## anatase polymorph of TiO2 with substitution of 1 Ti by La and 1 O by Cl in every 16 formula units, lowest arrangement found, stress-free, space group P1, the ideal anatase cell's axes a ≤ b, single domain at 0 K and fixed strain
PBEsol results
remark: the same calculation in r2SCAN+rVV10 missed its lab check; the cell is polar, so this may be a frozen ferroelectric's response
dielectric constant along b between fields of ±1 MV/cm: 46.8
induced polarization along b at 1 MV/cm (stiffer sense): 3.96 μC/cm2
stored energy density at 1 MV/cm along the b axis for the stiffer field polarity: 1.93 J/cm³
induced polarisation along the b axis at 1 MV/cm (softer polarity): 4.15 μC/cm2
dielectric energy density at 1 MV/cm applied in the more easily polarised sense of the b axis: 2.07 J/cm³